1. rhombohedral Fe6Co (space group R-3m, #166): GGA-PBEsol mean spin polarisation of a current that phonons alone scatter 34 %, largest spin polarisation along any direction of a current that phonons alone scatter 34 %, size of the mean spin polarisation of a current that phonons alone scatter 34 %, phonon-limited resistivity at 300 K along the best direction 6.71 μΩ cm
2. FeCoNi2 (space group Pmmn): GGA-PBEsol mean spin polarisation of a current that phonons alone scatter 84 %, largest spin polarisation along any direction of a current that phonons alone scatter 89 %, size of the mean spin polarisation of a current that phonons alone scatter 84 %, phonon-limited resistivity at 300 K along the best direction 2.33 μΩ cm
3. orthorhombic CoPd5 (space group Cmmm, #65): GGA-PBEsol mean spin polarisation of a current that phonons alone scatter 75 %, largest spin polarisation along any direction of a current that phonons alone scatter 81 %, size of the mean spin polarisation of a current that phonons alone scatter 75 %, phonon-limited resistivity at 300 K along the best direction 4.42 μΩ cm
4. orthorhombic Fe14CoAl (space group Cmmm, #65): GGA-PBEsol mean spin polarisation of a current that phonons alone scatter 58 %, largest spin polarisation along any direction of a current that phonons alone scatter 65 %, size of the mean spin polarisation of a current that phonons alone scatter 58 %, phonon-limited resistivity at 300 K along the best direction 18.95 μΩ cm